Calculated properties

crystal  space group  method  remark  result
KLiNpBr6  P-31c  r2SCAN+U  -  absolute difference between majority- and minority-spin VBM energies 0.24 eV; CBM offset between the two spin channels 0.80 eV
BaZnAs  C2/m, #12  r2SCAN+rVV10  -  CIE L* 67; CIELAB a* -2; b* (CIELAB color) -3; metric chroma C*_ab 3
Cs4AgCd3F12  I4/mmm  r2SCAN meta-GGA  -  maximum spin moment within an atomic sphere 0.56 μB
Pd₈In₂Sb  C2/m, #12  r2SCAN meta-GGA  -  mean Pd Bader volume 16.6 Å^3; mean In Bader volume 15.1 Å^3; mean Sb Bader volume 17.1 Å^3
Ta2FePd9  P4/mmm  r2SCAN meta-GGA  -  electronic density of states at the Fermi level N(E_F) 0.24 per eV per atom
HfZrAuIn  P4mm  r2SCAN meta-GGA  -  CIE L* 73; CIELAB a* 3; b* (CIELAB color) 1; metric chroma C*_ab 3
K2MoCl4F2  P-1  r2SCAN+U  -  calculated band gap 1.66 eV
Y₃Mg₃Pt₂Cu  P-62m, #189  r2SCAN meta-GGA  -  elastic stiffness constant C11 111 GPa; elastic stiffness constant C12 58.2 GPa; elastic stiffness constant C13 71.9 GPa; elastic stiffness constant C33 107 GPa; elastic stiffness constant C44 34.9 GPa
Sr2Cu3As4  P-4m2  r2SCAN meta-GGA  -  cell volume per atom 20.2 Å^3/atom
KLiSbBr₆  P312, #149  r2SCAN+rVV10 shifted to the HSE06 gap  -  refractive index extrapolated to infinite wavelength 2.19; high-frequency dielectric constant 4.80; n(589 nm) 2.07; long-wavelength birefringence 0.095; birefringence Δn at 589 nm 0.062; photon energy at which the direct absorption coefficient reaches 1 μm⁻¹ 0.81 eV
SnBF₄  P2₁/c, #14  r2SCAN meta-GGA  elastically unstable  volumetric mass density 4.28 g/cm3
Ca₂Co₂Ge₂C  C2/m, #12  r2SCAN meta-GGA  -  main component V_zz of the EFG tensor at C -3.80 ×10²¹ V/m²; C quadrupolar asymmetry parameter η_Q 0.30